Calculated properties

| formula | space group | system | functional | defect formation enthalpy ΔH_f [eV] |
|---|---|---|---|---|
| ZrTiC | F4̄3m | neutral carbon vacancy (V_C), C-rich chemical potentials | DFT (r2SCAN) | 3.32 |
| HgHfSe₂ | P3̄m1 | neutral selenium vacancy (V_Se), Se-rich chemical potentials | r2SCAN+rVV10 | 3.73 |
| Y6WO12 | R-3 | neutral O vacancy, O-rich | DFT (r2SCAN) | 6.10 |
| BaLaMgAsO6 | P42/mmc | neutral O vacancy, O-rich | DFT (r2SCAN) | 4.37 |
| ZnGa₄As₄Te | I4̄ | neutral zinc vacancy (V_Zn), Zn-rich chemical potentials | DFT (r2SCAN) | 2.80 |
| InGaAs2 | I-42d | neutral Ga vacancy, Ga-rich | r2SCAN+rVV10 | 3.58 |
| Sb₃Te₂S₂ | C2/m | neutral antimony vacancy (V_Sb), Sb-rich chemical potentials | r2SCAN+rVV10 | -1.33 |
| Sc₂RhIn | Fm3̄m | neutral indium vacancy (V_In), In-rich chemical potentials | DFT (r2SCAN) | 0.84 |
| Gd7Rh17 | P-43m | neutral Rh vacancy, Rh-rich | DFT (r2SCAN) | 0.22 |
| Gd₃Ga₅O₁₂ garnet | - | neutral gallium vacancy (V_Ga), Ga-rich chemical potentials | DFT (r2SCAN) | 8.81 |
| MgCrN2 | R-3m | neutral N vacancy, N-rich | DFT (r2SCAN) | 0.69 |
| PbCdRu2O7 | Imma | neutral O vacancy, O-rich | DFT (r2SCAN) | 1.45 |
| YCdAsSe | C2/m | neutral selenium vacancy (V_Se), Se-rich chemical potentials | r2SCAN+rVV10 | 4.67 |
| LaP₃O₉ | C222₁ | neutral lanthanum vacancy (V_La), La-rich chemical potentials | DFT (r2SCAN) | 17.02 |
| Mg₃₅Mn₄GeO₄₀ | Cm | neutral manganese vacancy (V_Mn), Mn-rich chemical potentials | r2SCAN+U | -0.32 |
| orthorhombic BeSiN₂ | - | neutral nitrogen vacancy (V_N), N-rich chemical potentials | DFT (r2SCAN) | 6.34 |